Calculated properties

compound, space group, theory, formation energy from the elements [eV/atom]
LaNaO6Ti2, "Imma, orthorhombic", DFT-PBE, -2.7
K3P, "Fm-3m, cubic", r²SCAN+rVV10, -0.3